First-principles data

Compound  Symmetry  Functional  Remark  Maximum zone-center phonon frequency (no LO-TO splitting) [cm⁻¹]
MgRhCuIn  Pmmm  MACE-MPA-0 (machine-learned potential)  without LO-TO splitting  244